First-principles data

PBEsol, harmonic run on Fe-Ni compound Fe₃Ni in No. 123 finished: lowest non-acoustic phonon frequency at Γ using the PBEsol functional (negative values denote imaginary modes) = 161 1/cm, highest zone-centre vibrational frequency in PBEsol neglecting LO–TO splitting = 313 1/cm, PBEsol-calculated frequency of the lowest-lying cell-doubling phonon (negative for an unstable mode) = -129 1/cm, most negative phonon frequency (PBEsol, 0 if no imaginary modes) = -129 1/cm, PBEsol highest phonon frequency ω_max = 313 1/cm